At the HSE06+D3(BJ) level, Li₂PdBr₆ (R3̄) shows a formation energy of -1.12 eV per atom.
At the LDA level, Pb₃SnHgTe₅ (R3m) shows a formation energy of -0.33 eV per atom.
At the r2SCAN level, WCoPt₂ (I4/mmm) (spins ferromagnetic) (remark: doubtful: it includes the strain energy of another functional's geometry) shows a formation energy of -0.14 eV per atom.
At the WC level, Ti₂Ni₇ (Fmmm) (remark: doubtful: it includes the strain energy of another functional's geometry) shows a formation energy of -0.35 eV per atom.